First-principles data

Compound & Method & Shortest C-Rh distance (adsorbate C, surface Rh) [Å] & Length of the longest C-C bond within the adsorbed species [Å] \\
\hline
cyclo-CCH$_2$CHCHCCHCHCH adsorbed on Rh(100) & rev-vdW-DF2 & 1.99 & 1.53 \\